{"formula": "BeZn3Te4", "sg": "P-43m", "case": "(111) plane strained biaxially by +1.5%", "xc": "DFT-PBEsol", "strain energy [meV atom⁻¹]": 3.852, "average in-plane normal stress (+ tensile, − compressive) [GPa]": 1.604}
{"formula": "GeTiO4", "sg": "Cc", "case": "(100) plane strained biaxially by +2%", "xc": "DFT-r2SCAN", "remark": "doubtful: the cells may differ in a second way, such as a distortion that only some of them made, so their differences needn't come from the stated change", "strain energy [meV atom⁻¹]": 0.329, "average in-plane normal stress (+ tensile, − compressive) [GPa]": 0.133}
{"formula": "ordered InP0.4As0.4Sb0.2", "sg": "Cm", "case": "+1.6% [100] uniaxial strain", "xc": "PET-OMAD-S (machine-learned potential)", "strain energy [meV atom⁻¹]": 1.900, "tension-positive uniaxial stress [GPa]": 1.321}
{"formula": "ZnS", "sg": "P3m1", "case": "(10-10) plane strained biaxially by +1%", "xc": "DFT-PBEsol", "strain energy [meV atom⁻¹]": 1.648, "average in-plane normal stress (+ tensile, − compressive) [GPa]": 1.367}